[harmonic transition-state theory on RPBE//rev-vdW-DF2] cleavage of adsorbed cyclo[CH(SiI2)CHCHCHCH] into adsorbed cyclopentadienyl and adsorbed SiI2 on the Si-terminated NbSi2(10-12) surface (remark: a bond is so stretched that an adsorbate may be little more than its pieces; further bonds break past the saddle): log10 of the forward rate coefficient in s⁻¹ at 200 °C = 4.9, log10 of the forward rate coefficient in s⁻¹ at 300 °C = 6.5, log10 of the forward rate coefficient in s⁻¹ at 400 °C = 7.6
[harmonic transition-state theory on rev-vdW-DF2] the reaction Ti(HCl)(NH)Cl* → Ti(NH)Cl* + HCl* on N/Ti-terminated TiN(100) (remark: this method missed its lab check on barriers; freeing the products takes more than this barrier; a reactant or product has no intact minimum): log10 of the forward rate coefficient in s⁻¹ at 200 °C = 12.0, log10 of the forward rate coefficient in s⁻¹ at 300 °C = 12.1, log10 of the forward rate coefficient in s⁻¹ at 400 °C = 12.2